Simulation summary

MACE-MPA-0 (machine-learned potential) predicts that HfTi$_{3}$Al$_{2}$ [No. 164] (remark: without LO-TO splitting) has a maximum zone-center phonon frequency (no LO-TO splitting) of 342 1/cm.